| Formula | Symmetry | Theory | net spin moment [μ_B/atom] |
|---|---|---|---|
| BaMn2Pb2 | Fmmm, orthorhombic | GGA-PBEsol | 1.5 |
| AlCo2Fe8Sn | I4/mmm, tetragonal | GGA-PBEsol | 1.6 |
| F6Tl2V | Fm-3m, cubic | GGA-PBEsol | 0.1 |
| CdHgO4V | Cm, monoclinic | HSE | 0.1 |